Simulation summary

Q: What does r2SCAN meta-GGA give for Si substituting for P in In3GaPSb3 (R3m) (1 in 4)?
A: The ΔE_sub is 1.19 eV.

Task: estimate the DFT-LDA result for a scandium-on-barium substitution in cubic BZO (on 1 of 8 sublattice sites) (remark: doubtful: it includes the strain energy of another functional's geometry).
Answer: ΔE_sub 2.32 eV

Q: What does BLYP give for a ruthenium-on-tantalum substitution (10-fold site) in Ta₂Si (ditantalum silicide) (Pnma, No. 62) (on 1 of 16 sublattice sites) (remark: doubtful: it includes the strain energy of another functional's geometry)?
A: The ΔE_sub is 0.47 eV.

Task: estimate the DFT-LDA result for a mercury-on-gallium substitution in Y₅Ir₂Ga (Fmmm, No. 69) (on 1 of 4 sublattice sites) (remark: doubtful: it includes the strain energy of another functional's geometry).
Answer: ΔE_sub -0.41 eV

Task: estimate the HSE06 hybrid DFT result for a cobalt-on-niobium substitution in A15 triniobium tin (Pm3̄n, No. 223) (on 1 of 24 sublattice sites).
Answer: ΔE_sub 1.03 eV

Q: What does r2SCAN meta-GGA give for Cr substituting for Ru in CsCl-type RuSi (Pm-3m) (1 in 16)?
A: The ΔE_sub is 1.27 eV.

Task: estimate the HSE06 hybrid DFT result for Ga substituting for Si in Pd2Si (Fm-3m) (1 in 8) (remark: doubtful: it includes the strain energy of another functional's geometry).
Answer: ΔE_sub -0.11 eV

Q: What does r2SCAN meta-GGA give for a gallium-on-cadmium substitution (site 2 of 5) in Cd₅Zn₃S₈ (P3m1, No. 156) (on 1 of 15 sublattice sites)?
A: The ΔE_sub is 1.02 eV.

Q: What does AM05 give for an arsenic-on-silicon substitution (6-fold site) in Pt₂Si₃ (P6₃/mmc, No. 194) (on 1 of 24 sublattice sites) (remark: doubtful: it includes the strain energy of another functional's geometry)?
A: The ΔE_sub is 0.66 eV.

Q: What does HSE06 hybrid DFT give for a barium-on-cesium substitution in CsRb₃Cu₂P₂ (Pm, No. 6) (on 1 of 4 sublattice sites) (remark: doubtful: it includes the strain energy of another functional's geometry)?
A: The ΔE_sub is 0.30 eV.

Task: estimate the r2SCAN+rVV10 result for a manganese-on-gold substitution in Co₂AuS₄ (I4₁/amd, No. 141) (on 1 of 4 sublattice sites).
Answer: ΔE_sub -2.08 eV

Task: estimate the vdW-DF2 result for a germanium-on-titanium substitution in cubic titanium(IV) sulfide (Fd3̄m, No. 227) (on 1 of 16 sublattice sites) (remark: doubtful: it includes the strain energy of another functional's geometry).
Answer: ΔE_sub 4.64 eV

Q: What does optB88-vdW give for a bismuth-on-arsenic substitution in CuAsTe₃ (P2₁, No. 4) (on 1 of 8 sublattice sites) (remark: doubtful: it includes the strain energy of another functional's geometry)?
A: The ΔE_sub is -0.39 eV.

Task: estimate the DFT-LDA result for a hafnium-on-titanium substitution (site 2 of 4) in Ti₉NbZn₂ (P4/mmm, No. 123) (on 1 of 18 sublattice sites) (remark: doubtful: it includes the strain energy of another functional's geometry).
Answer: ΔE_sub 0.17 eV

Q: What does DFT (PBEsol) give for Cu substituting for Mg in BaMgF4 (Cmcm) (1 in 4)?
A: The ΔE_sub is 6.17 eV.

Q: What does HSE06 hybrid DFT give for a tin-on-bismuth substitution (site 1 of 2) in Ni₂InBi (P6̄m2, No. 187) (on 1 of 9 sublattice sites) (remark: doubtful: it includes the strain energy of another functional's geometry)?
A: The ΔE_sub is -0.50 eV.

Task: estimate the r2SCAN+SOC result for Sn substituting for Si (site 2 of 2) in MgBeSi2As4 (I-4) (1 in 16) (remark: doubtful: it includes the strain energy of another functional's geometry).
Answer: ΔE_sub 0.02 eV

Q: What does DFT-LDA give for a nickel-on-palladium substitution in B20 PdAl (on 1 of 16 sublattice sites) (remark: doubtful: it includes the strain energy of another functional's geometry)?
A: The ΔE_sub is 0.74 eV.

Task: estimate the r2SCAN+SOC result for a bismuth-on-lead substitution (site 2 of 3) in Pb₄SeTe₃ (Pmmm, No. 47) (on 1 of 16 sublattice sites) (remark: doubtful: it includes the strain energy of another functional's geometry).
Answer: ΔE_sub 0.51 eV

Task: estimate the r2SCAN+SOC result for a silicon-on-gallium substitution (next to 6 Mg and 3 Sc) in MgScGa (P31m, No. 157) (on 1 of 9 sublattice sites).
Answer: ΔE_sub 0.25 eV

Q: What does DFT (PBEsol) give for a zinc-on-germanium substitution in YFeGe (I4/mmm, No. 139) (on 1 of 10 sublattice sites)?
A: The ΔE_sub is 1.74 eV.

Task: estimate the r2SCAN meta-GGA result for a silicon-on-gallium substitution (site 3 of 3) in InGa₅As₆ (P4̄m2, No. 115) (on 1 of 20 sublattice sites).
Answer: ΔE_sub 1.58 eV

Task: estimate the DFT (PBEsol) result for a molybdenum-on-tantalum substitution in K₄Ta₃BiO₁₂ (Im3̄m, No. 229) (on 1 of 6 sublattice sites).
Answer: ΔE_sub 3.01 eV

Task: estimate the r2SCAN+D3(BJ)-ATM result for a phosphorus-on-nitrogen substitution (next to 1 Ge and 2 Si) in GeSiN₂O (Pmm2, No. 25) (on 1 of 16 sublattice sites) (remark: doubtful: the cell isn't fully relaxed).
Answer: ΔE_sub 2.63 eV